Calculated properties

monoclinic Pa2Fe3Co [Cm] was studied in DFT-r2SCAN, where its E_form equals 0.01 eV atom⁻¹.
orthorhombic Zr2RhIrGeTe [Pmm2] was studied in DFT-r2SCAN, where its bulk modulus B_0 equals 154 GPa.
orthorhombic TlCu3S2 [Pbcn] was studied in phonons at Γ and the response to a field (r²SCAN), where its static dielectric constant used in AMSET equals 23.1 and its effective polar phonon energy equals 8 meV.
Within r²SCAN+rVV10, orthorhombic CsDy3Se5 [Pnma] is found to have a calculated density of 6.10 g cm⁻³ and a formation energy with respect to competing phases of 34 meV atom⁻¹.
monoclinic CuGaF4 [P21/c] was studied in DFT-HSE06, where its calculated minimum direct band gap equals 2.84 eV and its calculated band gap with SOC equals 2.82 eV.
hexagonal VMoN2 [P-6m2] was studied in DFT-r2SCAN, where its r2SCAN electron-phonon resistivity at 300 K in the lowest-resistivity direction equals 12.22 μΩ·cm, its resistivity anisotropy ρ_max/ρ_min (r2SCAN) equals 1.39, its resistivity due to phonon scattering at 77 K, calculated with Ziman's formula equals 0.60 μΩ·cm, its r2SCAN phonon-limited TCR at 300 K equals 0.489 % per K, its electron transport lifetime τ_tr at 300 K (Drude model, r2SCAN) equals 12.0 fs and its r2SCAN plasma frequency equals 5.20 eV.
Within r²SCAN+rVV10, rhombohedral AgBi4Te2 [R3m] is found to have a magnetic moment of 0.00 μB per atom.
trigonal Sc2Zr3N4 [P-3m1] was studied in DFT-r2SCAN, where its calculated density equals 5.89 g cm⁻³, its formation energy with respect to competing phases equals 36 meV atom⁻¹, its cohesive energy E_c equals 6.77 eV atom⁻¹ and its total DOS at the Fermi energy equals 0.22 per eV per atom.